compound	space group	functional	elastic stiffness constant C33 [GPa]	elastic stiffness constant C44 [GPa]	elastic stiffness constant C66 [GPa]
Na3Li(SO4)2·6H2O	R3c	optB86b-vdW	57.7	14.8	17.4